First-principles data

* Ti5Ru4Ga (110) in P4/mmm, t_film = 8.7 Å: r2SCAN mean distance to the nearest neighbour 2.565 Å, distance between the film's outermost nuclei 7.223 Å, shortest distance between two atoms 2.428 Å
* Pb2ZnO2Cl2 in C2/m, sheet, 2 layers: r2SCAN+rVV10 mean distance to the nearest neighbour 2.240 Å, height between the outermost atoms 10.04 Å, mean spacing of the layers 6.405 Å
* IrP2 (010) in P21/c, t_film = 14.5 Å: r2SCAN mean distance to the nearest neighbour 2.243 Å, distance between the film's outermost nuclei 13.15 Å, shortest distance between two atoms 2.190 Å
* TaPd2Cu in P4/mmm, (110) surface, 8.0 Å film: r2SCAN mean distance to the nearest neighbour 2.630 Å, distance between the film's outermost nuclei 6.060 Å, shortest distance between two atoms 2.582 Å